{"compound": "cubic Os1 Si1", "space_group": "Pm-3m, cubic", "system": "unsupported Ø 0.94 nm nanowire with [100] axial orientation, made, 16 atoms per repeat, as Os8Si8", "method": "RPBE on rescaled r²SCAN geometries", "remark": "functionals differ widely on its moments; its moments gain little, and may vanish with more k-points", "largest atomic magnetic moment [μB]": 0.00}